Calculated properties

Task: estimate the HSE06 on r2SCAN geometries result for an O atom (bonded to 2 In and 1 Ga at 1.84 to 2.13 Å) in amorphous oxide of In and Ga in the atomic ratio 3:1 (quenched structure 1, no defects) (remark: such values missed their lab check; a learned potential made the glass).
Answer: electric quadrupole coupling constant C_Q of the O-17 nucleus 4.13 MHz

Q: What does HSE06 ΔSCF on r2SCAN+rVV10 geometries give for a C atom (in CH5AlN; bonded to 3 H and Al) of the adsorbed product of the step N-AlMe2* + NH3 → N-AlMe(NH2)* + CH4 (earlier: AlMe3 monomer binds at N-H and loses Me as CH4) on AlN (10-10) face with all top aluminum sites singly occupied by NH<sub>2</sub> and all top nitrogen sites singly occupied by hydrogen (adsorbed at a surface density of 1.08 × 10¹⁴ per cm²) (remark: its lab check passed, but had no case like this; the product may have lower forms)?
A: The binding energy E<sub>b</sub> of the carbon 1s level with respect to the vacuum level of the surface without adsorbates (calibrated to one measured line) is 287.88 eV.

Q: What does one-shot HSE06 on r2SCAN+rVV10 orbitals and geometries give for a freestanding HfO<sub>2</sub> membrane with (011) faces and 12 cation layers, derived from the polar oIII polymorph (Pca2_1) (polar c axis, OH⁻ groups added to the positive face and H⁺ ions to the negative face, 1 of each per 37 Å² surface cell) (remark: this method missed its lab check; sensitive to the arrangement of H; the k-mesh can miss a band edge)?
A: The ionisation energy from the bulk band edge (polarisation's positive face) is 8.33 eV and the depth of the bulk valence band maximum below the vacuum level of the negative polar face is 6.84 eV.

Task: estimate the B2GP-PLYP-D3(BJ)//ωB97X-D3(BJ) result for gaseous CoCl2 (name: cobalt dichloride) (remark: not checked against measurements; spin-contaminated).
Answer: EA_adiab 2.69 eV and VDE of the anion 2.89 eV

Task: estimate the a mean-field microkinetic model on optB88-vdW//rev-vdW-DF2 (worse than guessing on published processes) result for the thermal ALD process for CoSi<sub>2</sub> with Co<sub>2</sub>(CO)<sub>8</sub> as the first precursor and Si<sub>2</sub>H<sub>6</sub> as the second reactant on Si-terminated CoSi<sub>2</sub>(111) (doses: 10 Pa for 2 s then 100 Pa for 10 s, with 5 s purges) (remark: this model missed its lab check; growth from the precursor alone may be false; the model has no sink for the precursor's carbon, so any that stays limits growth; unlimited, CVD-like growth from an endless supply of gas, with solid C favoured).
Answer: net areal density of Co atoms added per cycle at 400 °C 14 atoms/nm² and net areal density of Si atoms added per cycle at 400 °C 28 atoms/nm²

Task: estimate the hybrid DFT (HSE06) result for the Σ29 (730)[001] symmetric tilt grain boundary in diamond-cubic Si (remark: not checked against measurements).
Answer: specific grain boundary energy 0.550 J m-2

Task: estimate the r2SCAN+rVV10 result for a free-standing (001) film of 2 cation layers cut from tetragonal (P42/nmc) Hf0.5Zr0.5O2 (indexed on a 3.6 × 3.6 × 5.2 Å cell, Hf and Zr in alternate planes, with 2 H2O taken up on each face per 26 Å² cell) (remark: not checked against measurements; the film left that phase as it relaxed, and what it became depends on the search).
Answer: average bond length d<sub>avg</sub> between surface OH and its 2 coordinating cations 2.20 angstrom and ⟨q<sub>Bader</sub>⟩ of μ_2-OH at the surface -0.69 e

Q: What does RPBE-D3//r2SCAN+rVV10 give for AlMe3 adsorbed on bare Si0.5Ge0.5(100), with buckled dimers (p(2×2)) (coverage 0.82 per nm², reacted: split into AlC2H6 (on Ge and Si) and CH3 (on Si), 1 Al-C bond opened) (remark: the same calculation in r2SCAN+rVV10 missed its lab check; one random arrangement of the alloy; counts from the monomer, though the vapour can be largely dimers)?
A: The reactive adsorption energy relative to the gas-phase molecule (negative = exothermic) is -1.77 eV.

Task: estimate the HSE06 ΔSCF on r2SCAN+rVV10 geometries result for a Si atom (in Cl2HSi; bonded to H and 2 Cl, and to O of the surface) of reacted SiHCl3 (split into Cl2HSi (on O) and Cl (on Ga)) on amorphous InGaZnO4 with 6.9 OH per nm² (coverage 0.86 per nm²) (remark: its lab check passed, but had no case like this; one small patch, and a learned potential made the glass; the surface is metastable, as it has a lower form; other products may be lower).
Answer: binding energy E<sub>b</sub> of the silicon 2p3/2 level with respect to the vacuum level of the surface without adsorbates (calibrated to one measured line) 108.03 eV

Task: estimate the HSE06 ΔSCF on r2SCAN geometries result for As on Ge's site in rutile GeO2 (space group P42/mnm) (charge +1, atom: Ge with 6 O at 1.87 to 1.91 Å, 2.9 Å from the defect) (remark: such values missed their lab check).
Answer: Ge 2p binding energy shift with respect to the pristine bulk 0.45 eV

Q: What does DFT (r2SCAN) give for an In atom (neighbours O at 2.09, 2.14, 2.22, 2.22, 2.26 and 2.27 Å; nearest metal In at 3.26 Å) in amorphous oxide of In and Ga in the atomic ratio 1:1 (quenched structure 3, no defects) (remark: not checked against measurements; a learned potential made the glass)?
A: The initial-state In 1s core-level shift (CLS) from the mean In binding energy in the defect-free film is -0.19 eV.

Task: estimate the r2SCAN+rVV10 result for Ta(OMe)5 adsorbed on hydroxylated α-Al2O3(0001), with 15.3 bridging OH per nm² (adsorbed as the whole molecule, 0.73 per square nanometre) (remark: not checked against measurements; counts from the monomer, though the vapour can be largely dimers).
Answer: ΔE<sub>ads</sub> (negative means binding) -1.83 eV

Task: estimate the PBEsol ΔSCF on r2SCAN+rVV10 geometries result for a Zr atom (in Cl2H2NZr; bonded to N and 2 Cl, and to 2 O of the surface) of the adsorbed product of the step O-ZrCl3* + NH3 → O-ZrCl2(NH2)* + HCl (earlier: ZrCl4 binds at O-H and loses Cl as HCl) on α-cristobalite SiO<sub>2</sub>(101) surface with 4.9 single silanol groups per nm² (adsorbed at a surface density of 0.61 × 10¹⁴ per cm²) (remark: not checked against measurements; the product may have lower forms; less sure for a transition metal in a compound).
Answer: ΔE<sub>B</sub>(Zr 3d5/2) relative to Zr bound to 4 Cl in ZrCl<sub>4</sub>(g) -1.15 eV

Task: estimate the optB88-vdW//rev-vdW-DF2 result for NHN on Hf/N-terminated HfN(100) (remark: the same calculation in rev-vdW-DF2 missed its lab check; the program warned about an electronic state).
Answer: formation energy ΔE<sub>f</sub> with respect to gaseous NH<sub>3</sub> and H<sub>2</sub> 0.64 eV

Q: What does PBEsol ΔSCF on r2SCAN geometries give for a Ti atom (bonded to 5 N at 1.94 to 2.15 Å; 2.3 Å from the defect's centre; in the electrode's outer plane) at an O vacancy (2.0 Å into the monoclinic HfO2(010) from the electrode's outer plane) in a stack of monoclinic HfO<sub>2</sub>(010) sandwiched between TiN(001) electrodes with an excess of 3.7 O atoms/nm² (remark: atoms' shifts narrowly missed their lab check; one small model of the interface; a lower structure may be missing)?
A: The Ti 2p3/2 core-level binding energy referenced to E<sub>F</sub> and calibrated against one experimental peak is 455.51 eV, the ΔE<sub>B</sub>(Ti 2p) relative to the electrode-interior average without the defect is 0.08 eV, the Ti 2p binding energy shift due to initial-state effects, relative to the line averaged over the electrode interior before the defect is introduced is 0.02 eV and the final-state contribution to the Ti 2p core-level shift relative to the mean line inside the electrode without the defect is 0.06 eV.

Task: estimate the scalar-relativistic Hartree-Fock result for the isolated neutral Mn–Ni diatomic system (lowest-energy state found, zero impact parameter, as a function of c.m. collision energy) (remark: not checked against measurements).
Answer: r<sub>min</sub> at 3 eV 1.995 angstrom, r<sub>min</sub> at 10 eV 1.564 angstrom, r<sub>min</sub> at 30 eV 1.235 angstrom, r<sub>min</sub> at 100 eV 0.936 angstrom, r<sub>min</sub> at 300 eV 0.714 angstrom and r<sub>min</sub> at 1000 eV 0.519 angstrom

Q: What does ωB97M-V/SMD//B3LYP-D4 with no outer waters give for the aqueous conversion of [TiO(HPO4)(H2O)4] (distorted octahedral, singlet, ligand bound by 1 phosphoryl O, protonated at phosphoryl O) to [Ti(HPO4)(OH)2(H2O)2] (octahedral, singlet, ligand bound by 2 phosphoryl O, protonated at phosphoryl O) (balanced by liquid water; ligand, in any protonation state: phosphate) (remark: not checked against measurements)?
A: The standard ΔG at 25 °C is -9.3 kJ mol⁻¹.

Task: estimate the DFT (r2SCAN) result for an O atom (bonded to 1 In, 1 Ga and 2 Zn; to 1 Ga and 2 Zn without the defect; 3.71 Å from the defect) at an O vacancy (charge +2; the missing O was bonded to 1 In, 1 Ga and 2 Zn; nearest metals Zn at 1.8 Å, In at 2.1 Å, Zn at 2.5 Å, Ga at 2.7 Å and Zn at 3.1 Å) in a-In–Ga–Zn–O with cation ratio In:Ga:Zn = 2:1:3 (remark: such values missed their lab check; a learned potential made the glass; includes a lasting rearrangement of the glass).
Answer: electric quadrupole coupling constant C_Q of the O-17 nucleus -2.02 MHz and quadrupolar asymmetry 0.63

Q: What does HSE06 on r2SCAN+rVV10 geometries give for layered hexagonal (held flat) AlN with Cr on 41.7% of the cation sites (stress-free, one quasi-random Al28Cr20N48 cell) (remark: this method missed its lab check; an electronic state is unsure; a structure has almost no gap, so the k-mesh may be too coarse)?
A: The computed VBM–CBM gap (counting any defect levels) is 1.1 eV.

Task: estimate the rev-vdW-DF2 result for the sublimation 1/2 Zn2(C8H18NO)2(Et)2(s) → ZnC10H23NO(g) (C8H18NO has SMILES CC(CN(C)C)C(C)(C)[O-]) (crystalline molecular solid, P21/c symmetry, primitive-cell Z = 2) (remark: this method missed its lab check on differences between like compounds; probably too high, as the crystal has no thermal expansion or disorder).
Answer: ΔS<sub>sub</sub>(298 K, 1 bar) 234 J/(mol K)

Task: estimate the r2SCAN+rVV10 result for a short-circuited TaN(111)/Al<sub>0.75</sub>Y<sub>0.25</sub>N(0001)/TaN(111) capacitor with a wurtzite film and N-terminated electrodes (8 cation layers thick, ordered alloy with minority cations in zigzag chains, rock-salt TaN strained to match the film, abrupt interfaces, single domain) (remark: the same calculation in HSE06 missed its lab check; the electrode is strained by up to 7.8%; an electrode reconstructed).
Answer: electron SBH at the interface on the tail side of the polarization vector 1.02 eV, n-type SBH (polarization into the interface) 1.33 eV, φ<sub>Bp</sub> at the interface where P points from the electrode into the film 2.23 eV and depth of the valence-band maximum below the electrode Fermi level (P toward the interface) 1.92 eV

Q: What does CCSD(T)//ωB97X-D3(BJ) give for the gas-phase dissociative electron attachment e⁻ + SiFCl2Br → SiFCl2 + Br⁻ (remark: not checked against measurements)?
A: The E<sub>th</sub> (thermochemical, 0 K) is 0.78 eV.

Q: What does ωB97M-V//ωB97X-D3(BJ) give for the gas-phase dissociation Zr(NMe2)3⁻ → Zr(NMe2)2⁻ + NMe2 (remark: not checked against measurements; more diffuse functions might bind the anion more)?
A: The 0 K dissociation energy is 3.57 eV.

Task: estimate the hybrid DFT (HSE06) result for a V_O + NH complex near the a-Al<sub>2</sub>O<sub>3</sub>/a-InGaZnO<sub>4</sub> interface (6.4 Å into the a-InGaZnO<sub>4</sub> from interface 1) (remark: one site in one model; shallow levels aren't counted; the passivant doesn't stay bonded at the defect; includes a wider rearrangement of the stack).
Answer: stable charge state q at E<sub>F</sub> = E<sub>V</sub> (amorphous InGaZnO<sub>4</sub>) 4 e and stable charge q with the Fermi energy at the amorphous InGaZnO<sub>4</sub> conduction-band edge 0.00 e